Calculated properties

Task: estimate the PBE result for EuCo₂Si₂ [No. 139].
Answer: shear modulus 82.7 GPa and Young's modulus 199 GPa

Task: estimate the r²SCAN result for ThCr2Si2-type SrCo₂Si₂.
Answer: shear modulus 67 GPa and Young's modulus 159 GPa

Task: estimate the PBE result for VCr₂Si₆ [No. 139].
Answer: shear modulus 156 GPa and Young's modulus 366 GPa

Q: What does r²SCAN+rVV10 give for K2NiF4-type K₂MgF₄?
A: The shear modulus is 29 GPa and the Young's modulus is 74 GPa.

Q: What does r²SCAN give for CrHfN [P4/nmm] (no spin)?
A: The shear modulus is 140 GPa and the Young's modulus is 358 GPa.

Q: What does r²SCAN give for GdMgZn₂ [No. 225]?
A: The shear modulus is 40 GPa and the Young's modulus is 100 GPa.

Q: What does r²SCAN give for CaSiB3 [Cmmm]?
A: The shear modulus is 82 GPa and the Young's modulus is 201 GPa.

Q: What does r²SCAN give for V4CrC4 [I4/m]?
A: The shear modulus is 169 GPa and the Young's modulus is 404 GPa.

Q: What does r²SCAN+rVV10 give for Rb₃(CO₃)F [No. 167]?
A: The shear modulus is 14 GPa and the Young's modulus is 36 GPa.

Task: estimate the r²SCAN+rVV10 result for BaLaCuS3 [Cmcm].
Answer: shear modulus 21 GPa and Young's modulus 56 GPa

Task: estimate the r²SCAN+U result for CoHfF₆ [No. 148].
Answer: shear modulus 22.3 GPa and Young's modulus 42 GPa

Task: estimate the r²SCAN+rVV10 result for HgAuI₃ [No. 9] (spin-paired calculation).
Answer: shear modulus 4 GPa and Young's modulus 12 GPa